Task: estimate the r²SCAN result for an H atom (neighbours In at 1.71 Å (which has 3 O); nearest O at 2.70 and 3.15 Å) at interstitial H (charge -1; as H on metal; nearest metals In at 1.7 Å, Zn at 2.8 Å, Ga at 3.6 Å and Ga at 3.8 Å) in low-density amorphous InGaZnO₄ (4.75 g/cm³) (remark: such values missed their lab check, which had only other elements; a learned potential made the glass; usually not the lowest form at this charge).
Answer: C_Q(²H) 0.066 MHz and η (EFG) 0.02